Calculated properties

r²SCAN predicts that Li2MgB2 in R-3m, No. 166 (spin-orbit: if heavy) has an α²F-weighted log-average phonon energy from r2SCAN, including any correction for SOC of 45.1 meV, a r2SCAN London penetration depth λL in the clean limit, including any SOC correction of 46 nm, a ξ0 (clean limit, r2SCAN + any SOC correction) of 475 nm, a superconducting gap variation across the Fermi surface (r2SCAN, SOC-corrected where applicable) of 260 % and a λep⟨(ħω)²⟩ in r²SCAN, including any correction for spin–orbit coupling of 1706 meV². r²SCAN predicts that ScZrMo2C4 in P-3m1 (spin-orbit: if heavy) has an α²F-weighted log-average phonon energy from r2SCAN, including any correction for SOC of 34.6 meV, a r2SCAN London penetration depth λL in the clean limit, including any SOC correction of 82 nm, a ξ0 (clean limit, r2SCAN + any SOC correction) of 16 nm, a superconducting gap variation across the Fermi surface (r2SCAN, SOC-corrected where applicable) of 15 % and a λep⟨(ħω)²⟩ in r²SCAN, including any correction for spin–orbit coupling of 1757 meV². r²SCAN predicts that Ti6NbCN6 in R3m, No. 160 (spin-orbit: if heavy) has an α²F-weighted log-average phonon energy from r2SCAN, including any correction for SOC of 31.1 meV, a r2SCAN London penetration depth λL in the clean limit, including any SOC correction of 43 nm, a ξ0 (clean limit, r2SCAN + any SOC correction) of 28 nm, a superconducting gap variation across the Fermi surface (r2SCAN, SOC-corrected where applicable) of 32 % and a λep⟨(ħω)²⟩ in r²SCAN, including any correction for spin–orbit coupling of 1348 meV². r²SCAN gives Ti4VC5 in I4/m, No. 87 (spin-orbit: if heavy) an α²F-weighted log-average phonon energy from r2SCAN, including any correction for SOC of 39.1 meV, a r2SCAN London penetration depth λL in the clean limit, including any SOC correction of 56 nm, a ξ0 (clean limit, r2SCAN + any SOC correction) of 330 nm, a superconducting gap variation across the Fermi surface (r2SCAN, SOC-corrected where applicable) of 60 % and a λep⟨(ħω)²⟩ in r²SCAN, including any correction for spin–orbit coupling of 1114 meV². r²SCAN predicts that Li2Cu in Fmmm (spin-orbit: if heavy) has an α²F-weighted log-average phonon energy from r2SCAN, including any correction for SOC of 17.9 meV and a λep⟨(ħω)²⟩ in r²SCAN, including any correction for spin–orbit coupling of 201 meV². r²SCAN predicts that Ti2MoZn in P4/mmm, No. 123 (spin-orbit: if heavy) has an α²F-weighted log-average phonon energy from r2SCAN, including any correction for SOC of 17.8 meV, a r2SCAN London penetration depth λL in the clean limit, including any SOC correction of 55 nm, a ξ0 (clean limit, r2SCAN + any SOC correction) of 98 nm, a superconducting gap variation across the Fermi surface (r2SCAN, SOC-corrected where applicable) of 75 %, a λep⟨(ħω)²⟩ in r²SCAN, including any correction for spin–orbit coupling of 285 meV² and a Jd (clean limit) of 34 MA/cm². r²SCAN gives Y2ScAlN in P4/mmm (spin-orbit: if heavy) an α²F-weighted log-average phonon energy from r2SCAN, including any correction for SOC of 21.9 meV and a λep⟨(ħω)²⟩ in r²SCAN, including any correction for spin–orbit coupling of 232 meV². r²SCAN predicts that Zr5Zn2 in I4/mmm, No. 139 (spin-orbit: if heavy) has an α²F-weighted log-average phonon energy from r2SCAN, including any correction for SOC of 11.7 meV, a r2SCAN London penetration depth λL in the clean limit, including any SOC correction of 69 nm, a ξ0 (clean limit, r2SCAN + any SOC correction) of 55 nm, a superconducting gap variation across the Fermi surface (r2SCAN, SOC-corrected where applicable) of 30 % and a λep⟨(ħω)²⟩ in r²SCAN, including any correction for spin–orbit coupling of 167 meV². r²SCAN predicts that Nb4C3Br2 in P-3m1 (spin-orbit: if heavy) has an α²F-weighted log-average phonon energy from r2SCAN, including any correction for SOC of 24.0 meV, a r2SCAN London penetration depth λL in the clean limit, including any SOC correction of 79 nm, a ξ0 (clean limit, r2SCAN + any SOC correction) of 66 nm, a superconducting gap variation across the Fermi surface (r2SCAN, SOC-corrected where applicable) of 44 % and a λep⟨(ħω)²⟩ in r²SCAN, including any correction for spin–orbit coupling of 729 meV². r²SCAN gives BaGe in Cmcm (spin-orbit: if heavy) an α²F-weighted log-average phonon energy from r2SCAN, including any correction for SOC of 9.9 meV and a λep⟨(ħω)²⟩ in r²SCAN, including any correction for spin–orbit coupling of 29 meV². r²SCAN predicts that Sc2B2C in R-3m, No. 166 (spin-orbit: if heavy) has an α²F-weighted log-average phonon energy from r2SCAN, including any correction for SOC of 51.5 meV, a r2SCAN London penetration depth λL in the clean limit, including any SOC correction of 66 nm, a ξ0 (clean limit, r2SCAN + any SOC correction) of 1024 nm, a superconducting gap variation across the Fermi surface (r2SCAN, SOC-corrected where applicable) of 186 % and a λep⟨(ħω)²⟩ in r²SCAN, including any correction for spin–orbit coupling of 1216 meV². r²SCAN predicts that Ti2Nb7Ag3Cd4 in P4/mmm, No. 123 (spin-orbit: if heavy) has an α²F-weighted log-average phonon energy from r2SCAN, including any correction for SOC of 13.1 meV, a r2SCAN London penetration depth λL in the clean limit, including any SOC correction of 68 nm, a ξ0 (clean limit) of 20 nm, a superconducting gap variation across the Fermi surface (r2SCAN, SOC-corrected where applicable) of 73 % and a λep⟨(ħω)²⟩ in r²SCAN, including any correction for spin–orbit coupling of 312 meV². r²SCAN predicts that TiAs2Se2 in R-3m, No. 166 (spin-orbit: if heavy) has an α²F-weighted log-average phonon energy from r2SCAN, including any correction for SOC of 15.7 meV and a λep⟨(ħω)²⟩ in r²SCAN, including any correction for spin–orbit coupling of 96 meV². r²SCAN predicts that Sc8CO7 in Fm-3m (spin-orbit: if heavy) has an α²F-weighted log-average phonon energy from r2SCAN, including any correction for SOC of 34.7 meV, a r2SCAN London penetration depth λL in the clean limit, including any SOC correction of 55 nm, a ξ0 (clean limit, r2SCAN + any SOC correction) of 73 nm, a superconducting gap variation across the Fermi surface (r2SCAN, SOC-corrected where applicable) of 42 %, a λep⟨(ħω)²⟩ in r²SCAN, including any correction for spin–orbit coupling of 889 meV² and a thermodynamic critical field μ₀H_c(T = 0 K) of 64 mT. r²SCAN gives TiNbV3Mo in R3m, No. 160 (spin-orbit: if heavy) an α²F-weighted log-average phonon energy from r2SCAN, including any correction for SOC of 19.9 meV, a r2SCAN London penetration depth λL in the clean limit, including any SOC correction of 74 nm, a ξ0 (clean limit, r2SCAN + any SOC correction) of 29 nm, a superconducting gap variation across the Fermi surface (r2SCAN, SOC-corrected where applicable) of 54 %, a λep⟨(ħω)²⟩ in r²SCAN, including any correction for spin–orbit coupling of 378 meV² and a thermodynamic critical field μ₀H_c(T = 0 K) of 118 mT. r²SCAN gives Ti4NbN5 in I4/m (spin-orbit: if heavy) an α²F-weighted log-average phonon energy from r2SCAN, including any correction for SOC of 28.1 meV, a r2SCAN London penetration depth λL in the clean limit, including any SOC correction of 41 nm, a ξ0 (clean limit, r2SCAN + any SOC correction) of 35 nm, a superconducting gap variation across the Fermi surface (r2SCAN, SOC-corrected where applicable) of 75 %, a λep⟨(ħω)²⟩ in r²SCAN, including any correction for spin–orbit coupling of 1100 meV² and a Jd (clean limit) of 173 MA/cm². r²SCAN gives NbGe in Pnma (spin-orbit: if heavy) an α²F-weighted log-average phonon energy from r2SCAN, including any correction for SOC of 12.8 meV, a r2SCAN London penetration depth λL in the clean limit, including any SOC correction of 85 nm, a ξ0 (clean limit, r2SCAN + any SOC correction) of 14 nm, a superconducting gap variation across the Fermi surface (r2SCAN, SOC-corrected where applicable) of 19 % and a λep⟨(ħω)²⟩ in r²SCAN, including any correction for spin–orbit coupling of 296 meV². r²SCAN gives Mg4RhCu6P6 in Im-3m, No. 229 (spin-orbit: if heavy) an α²F-weighted log-average phonon energy from r2SCAN, including any correction for SOC of 15.9 meV, a r2SCAN London penetration depth λL in the clean limit, including any SOC correction of 72 nm, a ξ0 (clean limit, r2SCAN + any SOC correction) of 650 nm and a λep⟨(ħω)²⟩ in r²SCAN, including any correction for spin–orbit coupling of 195 meV². r²SCAN predicts that Ca2Mo2C3 in C2/m, No. 12 (spin-orbit: if heavy) has an α²F-weighted log-average phonon energy from r2SCAN, including any correction for SOC of 30.7 meV, a r2SCAN London penetration depth λL in the clean limit, including any SOC correction of 73 nm, a ξ0 (clean limit, r2SCAN + any SOC correction) of 486 nm and a λep⟨(ħω)²⟩ in r²SCAN, including any correction for spin–orbit coupling of 818 meV². r²SCAN predicts that CoNiP6 in C2/m, No. 12 (spin-orbit: if heavy) has an α²F-weighted log-average phonon energy from r2SCAN, including any correction for SOC of 33.9 meV, a r2SCAN London penetration depth λL in the clean limit, including any SOC correction of 92 nm, a ξ0 (clean limit, r2SCAN + any SOC correction) of 108 nm, a superconducting gap variation across the Fermi surface (r2SCAN, SOC-corrected where applicable) of 61 % and a λep⟨(ħω)²⟩ in r²SCAN, including any correction for spin–orbit coupling of 719 meV². r²SCAN gives NbGe2 in P6222 (spin-orbit: if heavy) an α²F-weighted log-average phonon energy from r2SCAN, including any correction for SOC of 20.0 meV, a r2SCAN London penetration depth λL in the clean limit, including any SOC correction of 76 nm, a ξ0 (clean limit, r2SCAN + any SOC correction) of 39 nm, a superconducting gap variation across the Fermi surface (r2SCAN, SOC-corrected where applicable) of 21 % and a λep⟨(ħω)²⟩ in r²SCAN, including any correction for spin–orbit coupling of 346 meV². r²SCAN gives Mg6Zr2Zn in I4/mmm (spin-orbit: if heavy) an α²F-weighted log-average phonon energy from r2SCAN, including any correction for SOC of 11.8 meV, a r2SCAN London penetration depth λL in the clean limit, including any SOC correction of 60 nm, a ξ0 (clean limit, r2SCAN + any SOC correction) of 338 nm, a superconducting gap variation across the Fermi surface (r2SCAN, SOC-corrected where applicable) of 81 % and a λep⟨(ħω)²⟩ in r²SCAN, including any correction for spin–orbit coupling of 145 meV². r²SCAN gives ScZrH6 in Pm-3, No. 200 (spin-orbit: if heavy) an α²F-weighted log-average phonon energy from r2SCAN, including any correction for SOC of 54.9 meV, a r2SCAN London penetration depth λL in the clean limit, including any SOC correction of 44 nm, a ξ0 (clean limit, r2SCAN + any SOC correction) of 53 nm, a superconducting gap variation across the Fermi surface (r2SCAN, SOC-corrected where applicable) of 102 % and a λep⟨(ħω)²⟩ in r²SCAN, including any correction for spin–orbit coupling of 4334 meV². r²SCAN predicts that ZrAs in Fm-3m (spin-orbit: if heavy) has an α²F-weighted log-average phonon energy from r2SCAN, including any correction for SOC of 12.5 meV, a r2SCAN London penetration depth λL in the clean limit, including any SOC correction of 45 nm, a ξ0 (clean limit, r2SCAN + any SOC correction) of 72 nm, a superconducting gap variation across the Fermi surface (r2SCAN, SOC-corrected where applicable) of 68 %, a λep⟨(ħω)²⟩ in r²SCAN, including any correction for spin–orbit coupling of 196 meV² and a Jd (clean limit) of 70 MA/cm². r²SCAN gives RhGa3 in Cmcm, No. 63 (spin-orbit: if heavy) an α²F-weighted log-average phonon energy from r2SCAN, including any correction for SOC of 11.6 meV, a r2SCAN London penetration depth λL in the clean limit, including any SOC correction of 56 nm, a ξ0 (clean limit, r2SCAN + any SOC correction) of 338 nm, a superconducting gap variation across the Fermi surface (r2SCAN, SOC-corrected where applicable) of 41 % and a λep⟨(ħω)²⟩ in r²SCAN, including any correction for spin–orbit coupling of 132 meV². r²SCAN predicts that TiTc2Si in Fm-3m, No. 225 (spin-orbit: if heavy) has an α²F-weighted log-average phonon energy from r2SCAN, including any correction for SOC of 19.8 meV, a r2SCAN London penetration depth λL in the clean limit, including any SOC correction of 46 nm, a ξ0 (clean limit, r2SCAN + any SOC correction) of 61 nm, a superconducting gap variation across the Fermi surface (r2SCAN, SOC-corrected where applicable) of 31 % and a λep⟨(ħω)²⟩ in r²SCAN, including any correction for spin–orbit coupling of 347 meV². r²SCAN predicts that Al3B in R-3m (spin-orbit: if heavy) has an α²F-weighted log-average phonon energy from r2SCAN, including any correction for SOC of 28.2 meV, a r2SCAN London penetration depth λL in the clean limit, including any SOC correction of 25 nm, a ξ0 (clean limit, r2SCAN + any SOC correction) of 2417 nm and a λep⟨(ħω)²⟩ in r²SCAN, including any correction for spin–orbit coupling of 518 meV². r²SCAN predicts that Al3Si in Pm-3m, No. 221 (spin-orbit: if heavy) has an α²F-weighted log-average phonon energy from r2SCAN, including any correction for SOC of 20.0 meV, a r2SCAN London penetration depth λL in the clean limit, including any SOC correction of 21 nm, a ξ0 (clean limit, r2SCAN + any SOC correction) of 177 nm, a superconducting gap variation across the Fermi surface (r2SCAN, SOC-corrected where applicable) of 39 % and a λep⟨(ħω)²⟩ in r²SCAN, including any correction for spin–orbit coupling of 465 meV². r²SCAN gives Zr4RhN2 in I4/mmm, No. 139 (spin-orbit: if heavy) an α²F-weighted log-average phonon energy from r2SCAN, including any correction for SOC of 11.5 meV, a r2SCAN London penetration depth λL in the clean limit, including any SOC correction of 70 nm, a ξ0 (clean limit, r2SCAN + any SOC correction) of 29 nm, a superconducting gap variation across the Fermi surface (r2SCAN, SOC-corrected where applicable) of 27 % and a λep⟨(ħω)²⟩ in r²SCAN, including any correction for spin–orbit coupling of 402 meV². r²SCAN gives ordered Zr0.5Ti0.5N in I4_1/amd, No. 141 (spin-orbit: if heavy) an α²F-weighted log-average phonon energy from r2SCAN, including any correction for SOC of 24.0 meV, a r2SCAN London penetration depth λL in the clean limit, including any SOC correction of 37 nm, a ξ0 (clean limit, r2SCAN + any SOC correction) of 28 nm, a superconducting gap variation across the Fermi surface (r2SCAN, SOC-corrected where applicable) of 32 % and a λep⟨(ħω)²⟩ in r²SCAN, including any correction for spin–orbit coupling of 1143 meV². r²SCAN predicts that LiMgB3 in R-3m, No. 166 (spin-orbit: if heavy) has an α²F-weighted log-average phonon energy from r2SCAN, including any correction for SOC of 59.7 meV, a r2SCAN London penetration depth λL in the clean limit, including any SOC correction of 47 nm, a ξ0 (clean limit, r2SCAN + any SOC correction) of 47 nm, a superconducting gap variation across the Fermi surface (r2SCAN, SOC-corrected where applicable) of 183 % and a λep⟨(ħω)²⟩ in r²SCAN, including any correction for spin–orbit coupling of 2739 meV². r²SCAN predicts that ScZr2N2S2 in R-3m, No. 166 (spin-orbit: if heavy) has an α²F-weighted log-average phonon energy from r2SCAN, including any correction for SOC of 27.9 meV and a λep⟨(ħω)²⟩ in r²SCAN, including any correction for spin–orbit coupling of 441 meV².